Computed values

Q: What does r²SCAN+U give for GdFeO4 in No. 141?
A: The calculated E_gap is 0.32 eV.

Q: What does HSE06 give for Ba2ScInTe5 in No. 36?
A: The calculated E_gap is 1.50 eV.

Q: What does r²SCAN give for zinc hydroxyphosphate in No. 58?
A: The calculated E_gap is 3.78 eV.

Task: estimate the r²SCAN result for PuCoGeH2 in No. 63.
Answer: calculated E_gap 0.00 eV

Task: estimate the HSE06 result for KBeAmF6 in No. 11.
Answer: calculated E_gap 3.83 eV

Q: What does HSE06 give for RbPuH2Br8 in No. 2?
A: The calculated E_gap is 1.46 eV.

Q: What does HSE06 give for Ac3CrN5 in No. 140?
A: The calculated E_gap is 1.24 eV.

Task: estimate the HSE06 result for TaTe2Br2 in No. 12.
Answer: calculated E_gap 0.46 eV